First-principles data

## SbB$_3$O$_6$ [C2]
r²SCAN with spin-orbit coupling results
Rashba parameter at the conduction band minimum (r2SCAN): 0.22 eV Å
fraction of the CBM spin texture along a single axis (r2SCAN): 73 %
overall proportion of CBM spin polarization along one axis from r2SCAN: 73 %
valley splitting at the valence band maximum (r2SCAN): 0.000 meV